[r2SCAN+U] orthorhombic RaNiS2 (space group Cmcm): net magnetic moment μ = 0.0 μB per atom
[r2SCAN+U] tetragonal CrZrO4 (space group I4_1/amd): bulk modulus B = 252 GPa
[r²SCAN] hexagonal YAuO2 (space group P6_3/mmc), (10-10) facet: E_surf = 0.8 J/m^2
[Boltzmann equation in r2SCAN] monoclinic SrCaLaBiO6 (space group P2_1), temperature: 300: BTE-calculated mean phonon thermal conductivity κph at room temperature using the r²SCAN functional = 2.00 W m⁻¹ K⁻¹, r2SCAN phonon thermal conductivity κph in the direction of poorest heat conduction at room temperature = 1.96 W m⁻¹ K⁻¹, κph anisotropy (most conductive over least conductive direction) at room temperature in r2SCAN = 1.05, mean relative phonon linewidth at room temperature (r2SCAN) = 3.7 %, Wigner coherence term as a fraction of the total lattice thermal conductivity at room temperature (r2SCAN, Boltzmann transport) = 19.36 %